formula  space group  system  method  remark  result
GaAl₂BP₄  P3m1  (11-20) surface plane, 7.4 Å slab  DFT-HSE06  -  theoretical minimum vertical band gap 2.188 eV
Li2Sb  P-62c  Ge substituting for Sb (11-fold site), 1 in 12  DFT-r2SCAN  doubtful  energy of substitution 1.5 eV
CaGa₂Sn  Pnma  substitutional Bi impurity at the Sn site (Bi_Sn), substituted fraction x = 1/8  r²SCAN+D3(BJ)  doubtful  average DOS within approximately ±0.4 eV of the Fermi level 0.246 states/eV per atom
Al₂PBi  I-42d  substitutional Ge impurity at the P site (Ge_P), substituted fraction x = 1/8  r²SCAN+rVV10  -  theoretical widest DOS gap near the Fermi level EF 0.934 eV; theoretical ε(lowest unoccupied) − ε(highest occupied) 0.000 eV
Ni₂Au₃CuSn₆  P-31m  -  AM05  -  theoretical band-gap energy 0.0 eV
Ti₂Cu₃Al₃  Pmmm  neutral Ti-on-Al antisite (Ti_Al) (site 1 of 3), 32-atom cell, chemical potentials of the pure elements  DFT-PBEsol  -  defect formation enthalpy ΔHf 0.9 eV
MgSc₄PtCu₂  R-3m  neutral vacancy on the Cu sublattice (V_Cu), 32-atom cell, chemical potentials of the pure elements  optB88-vdW  doubtful: it includes the strain energy of another functional's geometry  defect formation enthalpy ΔHf 1.4 eV
Ti₄FeRh  P4/mmm  (110) surface plane, 4.2 Å slab  r²SCAN+rVV10  doubtful  average DOS within approximately ±0.2 eV of the Fermi level 1.264 states/eV per atom
β-TaNO  P21/c  As substituting for N, 1 in 16  DFT-r2SCAN  -  energy of substitution 6.1 eV
InGaTe₂  -  neutral Te-on-Ga antisite (Te_Ga) in a sheet, 36-atom simulation cell  DFT-HSE06  -  workfunction 4.7 eV
Mg2Ir3Zn3  Amm2  -  BLYP  -  average DOS within approximately ±0.4 eV of the Fermi level 0.522 states/eV per atom
BaCuBiAs  P4/nmm  (100) surface plane, 8.7 Å slab  DFT-r2SCAN  doubtful: it includes the strain energy of another functional's geometry  γ_surf 0.5 J/m2